Calculated properties

| formula | space group | system | theory | lattice constant a [Å] | lattice constant c [Å] | density [g/cm³] | mean distance to the nearest neighbour [Å] | shortest distance from In to its first shell of neighbours [Å] | longest distance from In to its first shell of neighbours [Å] |
|---|---|---|---|---|---|---|---|---|---|
| AuNi2InSn4 | No. 164 | biaxially strained by +1% in the (11-20) plane | DFT (r2SCAN) | 4.261 | 10.74 | 8.977 | 2.648 | 2.695 | 2.695 |